First-principles data

Formula  Symmetry  Functional  Result
Zr3Rh2  P4/mmm, tetragonal  DFT-r2SCAN  distance between the nearest zirconium and rhodium atoms 2.81 angstrom; shortest Zr–Zr distance 3.12 angstrom
V12NiSi3  Pmmm, orthorhombic  DFT-r2SCAN  shortest V–V distance 2.20 angstrom; distance between the nearest vanadium and nickel atoms 2.58 angstrom; distance between the nearest vanadium and silicon atoms 2.58 angstrom
LaScNi2Al4  Amm2, orthorhombic  DFT-r2SCAN  distance between the nearest nickel and aluminum atoms 2.41 angstrom; distance between the nearest scandium and nickel atoms 2.72 angstrom; distance between the nearest lanthanum and nickel atoms 2.80 angstrom
C21H30CuF6Sb  R3, rhombohedral  r2SCAN+rVV10  distance between the nearest carbon and hydrogen atoms 1.08 angstrom; distance between the nearest antimony and fluorine atoms 1.89 angstrom; distance between the nearest copper and carbon atoms 2.14 angstrom
La2CuGa10  I4/mmm, tetragonal  DFT-r2SCAN  shortest Ga–Ga distance 2.45 angstrom; distance between the nearest copper and gallium atoms 2.55 angstrom; distance between the nearest lanthanum and gallium atoms 3.30 angstrom
Ti5Ru4Pd  P4/mmm, tetragonal  DFT-r2SCAN  distance between the nearest titanium and ruthenium atoms 2.63 angstrom; distance between the nearest titanium and palladium atoms 2.72 angstrom
AmNbO4  P2/c  DFT-r2SCAN  distance between the nearest niobium and oxygen atoms 1.86 angstrom; distance between the nearest americium and oxygen atoms 2.39 angstrom
C7H5ClN2O  P21/c, monoclinic  r2SCAN+rVV10  distance between the nearest hydrogen and nitrogen atoms 1.01 angstrom; distance between the nearest carbon and hydrogen atoms 1.08 angstrom; distance between the nearest carbon and nitrogen atoms 1.31 angstrom; shortest C–C distance 1.37 angstrom; distance between the nearest carbon and oxygen atoms 1.37 angstrom; distance between the nearest carbon and chlorine atoms 1.75 angstrom
KMgAuTe2  Cmme, orthorhombic  r2SCAN+rVV10  distance between the nearest gold and tellurium atoms 2.58 angstrom; distance between the nearest magnesium and tellurium atoms 2.83 angstrom; distance between the nearest potassium and tellurium atoms 3.69 angstrom
Ti5Ga2P2  Cmce  DFT-r2SCAN  distance between the nearest titanium and phosphorus atoms 2.44 angstrom; distance between the nearest titanium and gallium atoms 2.60 angstrom
La2YRhAl3Si2  Amm2, orthorhombic  DFT-r2SCAN  distance between the nearest rhodium and aluminum atoms 2.68 angstrom; distance between the nearest aluminum and silicon atoms 2.71 angstrom; distance between the nearest yttrium and rhodium atoms 2.88 angstrom; distance between the nearest lanthanum and rhodium atoms 2.98 angstrom
C5H5NO2  P212121, orthorhombic  r2SCAN+rVV10  distance between the nearest hydrogen and oxygen atoms 1.02 angstrom; distance between the nearest hydrogen and nitrogen atoms 1.03 angstrom; distance between the nearest carbon and hydrogen atoms 1.08 angstrom; distance between the nearest carbon and oxygen atoms 1.28 angstrom
CoCuP  P4/nmm  DFT-r2SCAN  distance between the nearest cobalt and phosphorus atoms 2.22 angstrom; distance between the nearest copper and phosphorus atoms 2.25 angstrom
MoPt2Ge3  Pmc21  DFT-r2SCAN  distance between the nearest platinum and germanium atoms 2.46 angstrom; distance between the nearest molybdenum and germanium atoms 2.60 angstrom
neptunite (KNa2LiFe2Ti2Si8O24)  -  r2SCAN+U  distance between the nearest silicon and oxygen atoms 1.59 angstrom; distance between the nearest titanium and oxygen atoms 1.72 angstrom; distance between the nearest iron and oxygen atoms 1.98 angstrom; distance between the nearest lithium and oxygen atoms 2.05 angstrom; distance between the nearest sodium and oxygen atoms 2.38 angstrom; distance between the nearest potassium and oxygen atoms 2.77 angstrom
Fr2LiVS4  Fddd, orthorhombic  r2SCAN+rVV10  distance between the nearest vanadium and sulfur atoms 2.15 angstrom; distance between the nearest lithium and sulfur atoms 2.40 angstrom; distance between the nearest francium and sulfur atoms 3.58 angstrom
RaSc2(SeO3)4  P-1, triclinic  DFT-r2SCAN  distance between the nearest selenium and oxygen atoms 1.68 angstrom; distance between the nearest scandium and oxygen atoms 2.07 angstrom; distance between the nearest radium and oxygen atoms 2.82 angstrom
BaIn2Al2  P4/nmm  DFT-r2SCAN  distance between the nearest indium and aluminum atoms 2.74 angstrom; distance between the nearest barium and indium atoms 3.65 angstrom
La3Mg7Ir4  C2/m, monoclinic  DFT-r2SCAN  distance between the nearest magnesium and iridium atoms 2.66 angstrom; distance between the nearest lanthanum and iridium atoms 2.95 angstrom
C12H12Cl2N2O3  P-1, triclinic  r2SCAN+rVV10  distance between the nearest hydrogen and nitrogen atoms 1.03 angstrom; distance between the nearest carbon and hydrogen atoms 1.08 angstrom; distance between the nearest carbon and oxygen atoms 1.22 angstrom; shortest N–N distance 1.29 angstrom; distance between the nearest carbon and nitrogen atoms 1.32 angstrom; shortest C–C distance 1.38 angstrom
CrRuP  Pnma, orthorhombic  DFT-r2SCAN  distance between the nearest ruthenium and phosphorus atoms 2.29 angstrom; distance between the nearest chromium and phosphorus atoms 2.54 angstrom
Mg5GaSn6  Cmmm, orthorhombic  DFT-r2SCAN  distance between the nearest magnesium and tin atoms 3.14 angstrom; distance between the nearest gallium and tin atoms 3.17 angstrom
PuRhPdAu  Pmmm  DFT-r2SCAN  distance between the nearest palladium and gold atoms 2.84 angstrom; distance between the nearest plutonium and rhodium atoms 2.84 angstrom
KGaH4  P42/nmc  DFT-r2SCAN  distance between the nearest gallium and hydrogen atoms 1.58 angstrom; distance between the nearest potassium and hydrogen atoms 2.90 angstrom